Calculated properties

Within DFT-PBEsol, Pb2TiNbO6 (P4/mmm) is found to have a density of states within about 0.4 eV of the Fermi energy of 0.263 states/eV per atom. Y3PtZn2 (P-3m1, trigonal) was studied in DFT-HSE06, where its computed band gap equals 0.00 eV. Ba2Ag2HfS5 (P-1, triclinic) was studied in DFT-PBEsol, where its ρ_calc equals 6.018 g/cm3, its mean NN distance equals 2.627 Å and its avg. distance from Ag to its 4 NNs equals 2.604 Å. V substituting for Si in reidite (ZrSiO4) (I41/a) (1 in 4) was studied in DFT-HSE06, where its a-axis lattice constant equals 4.777 Å, its lattice parameter c equals 10.48 Å, its mean dopant-site bond length (CN = 4) equals 1.787 Å and its lattice volume change on a per-atom basis equals 2.035 %. A neutral gold interstitial in Au2AgTe4 (C2/c, monoclinic) (28 atoms per supercell, pure elements as reference) was studied in PET-OMAD-S (machine-learned potential), where its E_f equals 0.38 eV. L12 FePt3 (Pm-3m) was studied in r2SCAN+rVV10 (remark: not the ground state), where its density of states within about 0.4 eV of the Fermi energy equals 0.767 states/eV per atom, its spin polarization P close to the Fermi level equals -29.04 % and its highest spin magnetic moment among all atomic sites equals 3.592 μB. Experimentally, it has an ordered moment of 3.3 μB (for Fe). The (110) facet of MnCu2In (Fm-3m, cubic) (thickness t = 8.6 Å) was studied in AM05, where its surface energy per unit area equals 1.54 J m⁻². Within DFT-r2SCAN, the (100) facet of Pd4Sn (Fdd2, orthorhombic) (thickness t = 9.6 Å) (remark: doubtful: the cells may differ in a second way, such as a distortion that only some of them made, so their differences needn't come from the stated change) is found to have a surface energy per unit area of 1.08 J m⁻². Within DFT-HSE06, In4Al7GeP12 (P1, triclinic) (middle pair) is found to have a minimum Ge–Ge separation of 5.547 Å. Within DFT-r2SCAN, a neutral Al-on-As antisite in Ga3AlP2As2 (Cmm2) (32-atom cell) is found to have an average outward breathing displacement of the defect's nearest neighbours of 0.048 Å and a largest displacement of a host atom of 0.132 Å. The (101) facet of Co5BSi2 (I4/mcm, tetragonal) (thickness t = 5.8 Å) was studied in DFT-PBEsol, where its surface energy per unit area equals 2.44 J m⁻². Within DFT-r2SCAN, the (110) facet of Ga2PBi (I-42d, tetragonal) (thickness t = 10.4 Å) is found to have an E_vac − E_CBM of 3.99 eV. The (100) surface of Ta2NiSi2 (C2/m) (8.3 Å film) was studied in r2SCAN+rVV10 (remark: doubtful: it includes the strain energy of another functional's geometry), where its surface energy per unit area equals 3.26 J m⁻². The (110) facet of CsIF (I4/mmm, tetragonal) (thickness t = 12.3 Å) was studied in HSE12 (remark: doubtful: it includes the strain energy of another functional's geometry), where its surface energy per unit area equals 0.05 J m⁻². Within DFT-PBEsol, HfTiAs (I4/mmm, tetragonal) is found to have an incompressibility of 155 GPa. In3LaY2Ga3 (Amm2, orthorhombic) was studied in DFT (LDA), where its density of states within about 0.4 eV of the Fermi energy equals 0.585 states/eV per atom. Within DFT (LDA), the (100) facet of cobalt digermanide (C2/m, monoclinic) (thickness t = 3.6 Å) (remark: doubtful) is found to have a density of states within about 0.2 eV of the Fermi energy of 0.713 states/eV per atom. Ti4Zn2AlGa5 (Cm, monoclinic) was studied in DFT-HSE06, where its density of states within about 0.4 eV of the Fermi energy equals 0.311 states/eV per atom and its enthalpy of mixing ΔH_mix from the Cmmm end members Ti2ZnAl3 and Ti2ZnGa3 equals -2.716 meV per atom. The (101) surface of SrMnSb2 (P4/nmm) (4.1 Å film) was studied in DFT-r2SCAN (remark: not the ground state), where its electron work function equals 3.95 eV. A neutral interstitial nitrogen atom in Mg14InSn (P4/mmm, tetragonal) (32 atoms per supercell, pure elements as reference) was studied in DFT (LDA) (remark: doubtful: it includes the strain energy of another functional's geometry), where its E_f equals -2.03 eV. Within DFT-PBEsol, a neutral magnesium vacancy in MgLaPt (P31m, trigonal) (cell size N_atoms = 27) is found to have a density of states within about 0.4 eV of the Fermi energy of 0.712 states/eV per atom. Within DFT-HSE06, Rh10GeAs4 (C2/m, monoclinic) is found to have a density of states within about 0.4 eV of the Fermi energy of 0.310 states/eV per atom. Within HSE12, a substitutional arsenic impurity at the sulfur site (site 2 of 3) in a sheet of ordered SnS1.2Se0.8 (1-in-12 replacement) (remark: doubtful) is found to have an electron work function of 6.59 eV. A neutral O vacancy in RbLaMo2O8 (P4/nnc) (24-atom cell, from the pure elements) was studied in DFT-PBEsol, where its E_f equals 5.14 eV.